First-principles data

We ran HSE06 on r2SCAN geometries on an H atom (of a hydroxyl; nearest O at 0.977 and 1.75 Å; its O has Zn at 1.91 Å (which has 4 O), In at 2.26 Å (4 O)) at interstitial H (charge -1; as a hydroxyl; nearest metals Zn at 2.3 Å, Ga at 2.3 Å, In at 2.6 Å, In at 2.8 Å and In at 2.8 Å) in low-density a-InGaZnO<sub>4</sub> (ρ = 4.75 g/cm³) (remark: such values missed their lab check, which had only other elements; a learned potential made the glass; it may ionize in a larger cell; metals trap two of the electrons, and in HSE06 such forms are almost never as stable as charge +1; includes a lasting rearrangement of the glass) and found that its nuclear quadrupole coupling constant C_Q of ²H is 0.249 MHz and its η (EFG) is 0.03.